HISS predicts that a V_O carrying 2 extra H atoms near the Si4O5N2/Si(001) heterointerface (distance from interface 1 into the amorphous Si4O5N2: 4.7 Å) (remark: one site in one model; one charge is only metastable; the passivant doesn't stay bonded at the defect; the defect moves or rebonds away from this site; its rebonding leaves an atom further out short of a bond; its depth differs with its charge; the same calculation in HSE06 missed its lab check) has an E(+4/0) − EV, with EV of Si of -1.17 eV.
r2SCAN+rVV10 predicts that Ta single atom on free-standing 1L 1H-MoS2 with an opposite-face S divacancy at minimum separation, at 6% biaxial tensile strain (remark: not checked against measurements; leaving the opening costs more) has a penetration barrier through the sheet from the landing site of 1.31 eV.
optB88-vdW//rev-vdW-DF2 predicts that the reaction Hf(N(CH3)2)3(Cp)* → Hf(cyclo[CCHCHCHCH])(N(CH3)2)3* + H* on Si-terminated HfSi(210) (axes b < c < a) (remark: this method puts whole depositions too far uphill; an adsorbate's ring lies on the surface, and has nearly left its metal) has a reaction energy relative to isolated adsorbed species, without coadsorbate interactions of -1.05 eV.
LDA gives Mn at the Σ17 (530)[001] symmetric tilt grain boundary in bcc Mo (substituting for Mo, 1.15 solute atoms per nm²) (remark: the functionals differ on the solute's moment) a moment on the Mn solute atom of 0.00 μB.
harmonic transition-state theory on optB88-vdW//rev-vdW-DF2 gives the reaction Ru(EtCp)2* → Ru(cyclo[C(CH2CH3)CCHCHCH])(EtCp)* + H* on Ru(10-15) precovered with 5.9 O per nm² (lateral cell area: 1.69 nm²) (remark: the same calculation in rev-vdW-DF2 missed its lab check on clean surfaces' barriers; the layer rearranges into a higher form than its reference, and a lower one may exist; the search may have missed a lower arrangement of the layer; may be too fast, as any rise to the separated fragments isn't counted) a log10 of the reactive sticking probability at 300 °C, assuming no blocking by the layer of 0.0.
HSE06 on r2SCAN geometries gives a metal with a share of the trapped electrons at an O vacancy holding one H (charge -1; with two electrons trapped on metals) in InGaZnO4 with an amorphous structure (remark: such values missed their lab check, which had only other elements; a learned potential made the glass; most sites may ionize in a larger cell; some sites aren't minima in HSE06; some sites include a lasting rearrangement of the glass; most sites are probably less stable than at charge +1) an average absolute quadrupolar coupling constant C_Q of In-115, 4 sites bonded to 4 O and 1 H of 216 MHz and a mean abs(C_Q) of ¹¹⁵In bonded to 5 O (8 sites) of 221 MHz.
harmonic transition-state theory on r2SCAN+rVV10//rev-vdW-DF2 predicts that the formation of OOH* and H* from H2O2* on the Rh(111) slab with Cp preadsorbed at a surface density of 1.9 nm⁻² (lateral cell area: 1.57 nm²) (remark: the same calculation in rev-vdW-DF2 missed its lab check on clean surfaces' barriers; the slab's lower magnetic state isn't used; may be too fast, as any rise to the separated fragments isn't counted; a reactant or product has no intact minimum; further bonds break past the saddle) has a log10 of the forward rate constant in s⁻¹ at 200 °C of 8.5, a log10 of the forward rate constant in s⁻¹ at 300 °C of 9.3 and a log10 of the forward rate constant in s⁻¹ at 400 °C of 9.8.
RPBE//r2SCAN+rVV10 predicts that the ligand transfer O* + MoF6 → O-MoF5* + F*, which hands F to a top Ti atom (originally bonded to 5 O) on clean (110) facet of rutile-structured TiO2 (A = 1.15 nm² per surface cell) (remark: not checked against measurements; a barrierless path may exist; its electronic state is in doubt; sensitive to the slab's thickness) has an activation barrier relative to the adsorbed state of 0.41 eV and an overall activation energy, taken as the largest climb from any state to a later one of 0.75 eV.